Computed values

Tl2PdBr3Cl (space group Amm2) by r2SCAN+rVV10 → average QTAIM charge of Tl 0.71 e, average QTAIM charge of Pd 0.50 e, average QTAIM charge of Br -0.46 e, average QTAIM charge of Cl -0.56 e
FeLaO4 (space group I4_1/amd, #141) by r2SCAN+U → average QTAIM charge of La 2.26 e, average QTAIM charge of Fe 1.89 e, average QTAIM charge of O -1.04 e
ScYCTe (space group P-6m2, #187) by r2SCAN → average QTAIM charge of Y 1.79 e, average QTAIM charge of Sc 1.71 e, average QTAIM charge of C -2.25 e, average QTAIM charge of Te -1.26 e
Sr2Pt4Ge3Bi (space group P-4m2) by r2SCAN → average QTAIM charge of Sr 1.45 e, average QTAIM charge of Pt -1.02 e, average QTAIM charge of Ge 0.29 e, average QTAIM charge of Bi 0.35 e
Al3Pd2Sc (space group P6/mmm, #191) by r2SCAN → average QTAIM charge of Sc 1.63 e, average QTAIM charge of Pd -2.62 e, average QTAIM charge of Al 1.20 e
V2O5 (space group C2/m, #12) by r2SCAN → average QTAIM charge of V 2.32 e, average QTAIM charge of O -0.93 e
CuScGe (space group Pnma, #62) by r2SCAN → average QTAIM charge of Sc 1.56 e, average QTAIM charge of Cu -0.33 e, average QTAIM charge of Ge -1.23 e
Au3Rb2CsP2 (space group R-3m, #166) by r2SCAN+rVV10 → average QTAIM charge of Cs 0.77 e, average QTAIM charge of Rb 0.77 e, average QTAIM charge of Au -0.37 e, average QTAIM charge of P -0.61 e
CsGdSe2O8 (space group P-3, #147) by r2SCAN → average QTAIM charge of Cs 0.92 e, average QTAIM charge of Gd 2.31 e, average QTAIM charge of Se 3.02 e, average QTAIM charge of O -1.16 e
Al8CuIr2 (space group Immm, #71) by r2SCAN → average QTAIM charge of Ir -5.14 e, average QTAIM charge of Cu -0.80 e, average QTAIM charge of Al 1.38 e
TiFeSbO6 (space group P-31c, #163) by r2SCAN+U → average QTAIM charge of Fe 2.02 e, average QTAIM charge of Ti 2.39 e, average QTAIM charge of Sb 3.06 e, average QTAIM charge of O -1.25 e
GaPd6Ta (space group P4/mmm, #123) by r2SCAN → average QTAIM charge of Ta 1.65 e, average QTAIM charge of Pd -0.38 e, average QTAIM charge of Ga 0.62 e